First-principles data

When intact adsorbed NH2 on clean NiSi(010) (Pnma setting, b the shortest axis) (surface coverage 0.89 nm⁻²) is calculated with r2SCAN on r2SCAN+rVV10 geometries (remark: the thin slab distorts; the surface is metastable, as it has a lower form), the electron work function (EWF) with adsorbate is 4.43 eV.
When the H-loss channel forming PCl⁻ in DEA to gaseous PHCl is calculated with B2GP-PLYP-D3(BJ)//ωB97X-D3(BJ) (remark: not checked against measurements), the 0 K thermochemical limit for the reaction is 1.88 eV.
When the N_i defect in low quartz (SiO2) (charge +1, C1 symmetry, local vibrational mode: the only one, mainly a stretch of O-N) is calculated with PBEsol at r2SCAN's lattice (remark: its lab check passed, but had no case like this), the ν_harm is 1556 1/cm.
We ran DFT (r2SCAN) on Si-doped antipolar orthorhombic HfO2 (Pbca, 6.25% cation substitution, dopants filling neighboring cation planes one after another, planes normal to the polar-phase b axis) (unstrained Hf30Si2O64 supercell) (remark: not checked against measurements) and found that its short lattice constant of the pseudocubic cell is 4.993 Å, its middle pseudocubic lattice parameter is 5.055 Å and its longest edge of the pseudocubic cell is 5.193 Å.